First-principles data

RPBE//rev-vdW-DF2 run on NH3 adsorbed on the N termination of epsilon-TaN(10-11) (remark: the same calculation in rev-vdW-DF2 missed its lab check on binding energies) finished: ΔG_ads (harmonic approximation, 200 °C, 10 Pa) = -0.06 eV, ΔG_ads (harmonic approximation, 300 °C, 10 Pa) = 0.17 eV, ΔG_ads (harmonic approximation, 400 °C, 10 Pa) = 0.39 eV
DFT (r2SCAN) run on O vacancy near where SiO2 meets the (1-100) face of 4H-SiC, at a depth of 4.6 Å in amorphous SiO2 from interface 2, 2-fold coordinated by Si (remark: one site in one model; one charge is only metastable; the same calculation in HSE06 missed its lab check) finished: defect level (0/-1) above EV of 4H-SiC = 2.89 eV, defect level (-1/-2) above EV of 4H-SiC = 3.44 eV
optB88-vdW//rev-vdW-DF2 run on elementary step SiH2N(CH3)2* → SiHN(CH3)2* + H* on the Si-terminated (011) surface of PtSi (axes b < a < c) (remark: the same calculation in rev-vdW-DF2 missed its lab check) finished: activation energy (Ea) relative to the adsorbed reactant state = 1.02 eV
r²SCAN + one-dimensional multiphonon theory with HSE06 coupling run on HfO2 [Pca21], Ti on Hf's site, net spin 0 μB at charge 0 and 1 μB at charge -1 (remark: depends on where the coupling is taken; such values missed their lab check badly, and real capture can be far faster) finished: electron capture cross section by direct multiphonon emission at 300 K for the defect in charge state 0 = 8.2e-16 cm²
CCSD(T)//ωB97X-D3(BJ) run on gas-phase ion-pair formation e⁻ + Si(O)Me → SiMe⁺ + O⁻ + e⁻ (remark: not checked against measurements) finished: thermodynamic threshold energy at 0 K = 11.69 eV
ωB97M-V//PBE0-D3(BJ) run on gaseous [Cu(OiPr)]2 finished: spin multiplicity of the ground state = 1
HSE06 on r²SCAN+rVV10 geometries run on unsupported (001) nanosheet comprising 6 cationic layers of m-Hf0.5Zr0.5O2 (P21/c), Hf/Zr/Hf/Zr plane sequence, 1 O replaced per side per 27 Å² cell, with 2 F for every O removed (remark: not checked against measurements; the k-mesh can miss a band edge) finished: ionisation energy I measured to the upper of the slab's two vacuum levels = 8.31 eV, ionisation energy I measured to the lower of the slab's two vacuum levels = 8.23 eV, EA (higher-vacuum-level surface) = 2.99 eV, electron affinity (E_vac − EC), lower-E_vac surface = 2.92 eV, theoretical energy gap (counting any surface states) = 5.31 eV
LAK on r²SCAN geometries run on amorphous InGaZnO_x (In/Ga/Zn molar ratio 3/1/2), O atom (bonded to 3 In and 1 Zn; 3.12 Å from the defect) at an O vacancy (charge +2; the missing O was bonded to 3 In and 1 Zn; nearest metals In at 2.4 Å, In at 2.4 Å, In at 2.4 Å, Zn at 2.9 Å and In at 3.2 Å) (remark: such values missed their lab check; a learned potential made the glass) finished: ¹⁷O NMR quadrupolar coupling parameter C_Q = 1.64 MHz